Calculated properties

gas-phase dissociative electron attachment e⁻ + BMe2Cl → BMe2⁻ + Cl by B2GP-PLYP-D3(BJ)//ωB97X-D3(BJ) (remark: not checked against measurements) -> minimum energy thermochemically required for the reaction at 0 K 5.33 eV
gas-phase ion-pair formation e⁻ + Cu(acac)(PF3) → Cu(acac)⁺ + PF3⁻ + e⁻, acac: acetylacetonato by B2GP-PLYP-D3(BJ)//ωB97X-D3(BJ) (remark: not checked against measurements; the double hybrid and the other functionals disagree) -> minimum energy thermochemically required for the reaction at 0 K 10.33 eV
the gas-phase ion-pair formation e⁻ + InMeI2 → InI2⁻ + CH3⁺ + e⁻ by PBE0-D3(BJ)//ωB97X-D3(BJ) (remark: not checked against measurements) -> minimum energy thermochemically required for the reaction at 0 K 9.21 eV
gas-phase dissociative ionization e⁻ + Zr(MeCp)(OMe) → Zr(OMe)⁺ + MeCp + 2 e⁻ by r²SCAN-D4//ωB97X-D3(BJ) (remark: not checked against measurements) -> minimum energy thermochemically required for the reaction at 0 K 10.23 eV
electron-attachment-induced fragmentation of vapor-phase WF3Cl2 into WF3Cl⁻ and neutral Cl by r²SCAN-D4//ωB97X-D3(BJ) (remark: not checked against measurements) -> minimum energy thermochemically required for the reaction at 0 K 1.48 eV
the gas-phase dissociative electron attachment e⁻ + Co(CO)2(NO) → Co(CO)2⁻ + NO by B2GP-PLYP-D3(BJ)//ωB97X-D3(BJ) (remark: not checked against measurements; a ground state's spin is unsure) -> minimum energy thermochemically required for the reaction at 0 K 0.98 eV
the gas-phase ion-pair formation e⁻ + Si(SiH3)F2 → Si(SiH3)F⁺ + F⁻ + e⁻ by CCSD(T)//ωB97X-D3(BJ) (remark: not checked against measurements) -> minimum energy thermochemically required for the reaction at 0 K 10.31 eV
the gas-phase ion-pair formation e⁻ + NbO2(OH) → NbO(OH)⁺ + O⁻ + e⁻ by B2GP-PLYP-D3(BJ)//ωB97X-D3(BJ) (remark: not checked against measurements) -> minimum energy thermochemically required for the reaction at 0 K 12.77 eV